sulphotsumoite (Bi3Te2S), W on the Bi site (W_Bi) (next to 3 S), 4.17% W
functional: rVV10
remark: doubtful: the moment doesn't fit the electron count, so bands are partly filled on this k-mesh
net magnetic moment of the simulation cell (spin only): 1.222 μ_B
max. atomic spin moment m_s: 0.507 μ_B

tetragonal NaBaAgSnS4 (No. 82), neutral Sn vacancy (V_Sn), 32-atom cell
functional: TASK
net magnetic moment of the simulation cell (spin only): 3.997 μ_B
max. atomic spin moment m_s: 0.316 μ_B

cubic Fr2PtCl6 (No. 225), S on the Cl site (S_Cl), 1 in 24
functional: DFT-r2SCAN
net magnetic moment of the simulation cell (spin only): 1 μ_B
max. atomic spin moment m_s: 0.503 μ_B

rhombohedral MgAgCl3 (No. 148), neutral Cl vacancy (V_Cl), 40-atom cell
functional: TM
net magnetic moment of the simulation cell (spin only): 1 μ_B
max. atomic spin moment m_s: 0.180 μ_B

SrCaI4 (P2/m), Te substituting for I (next to 1 Ca and 2 Sr), 1 in 16
functional: DFT (LDA)
net magnetic moment of the simulation cell (spin only): 1 μ_B
max. atomic spin moment m_s: 0.597 μ_B

triclinic ordered GaTe0.125Se0.625S0.25 (No. 1), Ge on the Ga site (Ge_Ga) (site 6 of 8), 1 in 16
functional: rVV10
remark: doubtful: the moment doesn't fit the electron count, so bands are partly filled on this k-mesh
net magnetic moment of the simulation cell (spin only): 0.555 μ_B
max. atomic spin moment m_s: 0.079 μ_B

Al2S2Se (I41md), neutral Al vacancy, 40-atom cell
functional: DFT-PBEsol
net magnetic moment of the simulation cell (spin only): 1 μ_B
max. atomic spin moment m_s: 0.284 μ_B

monoclinic TlAlI4 (No. 14), neutral I vacancy (V_I) (site 4 of 4), 24-atom cell
functional: DFT-PBEsol
net magnetic moment of the simulation cell (spin only): 1 μ_B
max. atomic spin moment m_s: 0.258 μ_B

orthorhombic La3ScO6 (No. 38), N on the O site (N_O) (next to 2 Sc), 1 in 18
functional: vdW-DF-cx
net magnetic moment of the simulation cell (spin only): 1 μ_B
max. atomic spin moment m_s: 0.648 μ_B

monoclinic LiBaPO4, N on the O site (N_O) (site 2 of 4), 1 in 24
functional: mBEEF
net magnetic moment of the simulation cell (spin only): 1 μ_B
max. atomic spin moment m_s: 0.559 μ_B

orthorhombic Li2ZnGeO4 (No. 31), neutral Ge vacancy (V_Ge), 32-atom cell
functional: DFT-PBEsol
net magnetic moment of the simulation cell (spin only): 4 μ_B
max. atomic spin moment m_s: 0.708 μ_B

monoclinic ordered Mg0.5Cd0.5Se0.75Te0.25 (No. 5), Sb on the Se site (Sb_Se) (site 2 of 2), 1 in 12
functional: DFT-PBEsol
remark: doubtful
net magnetic moment of the simulation cell (spin only): 0.333 μ_B
max. atomic spin moment m_s: 0.102 μ_B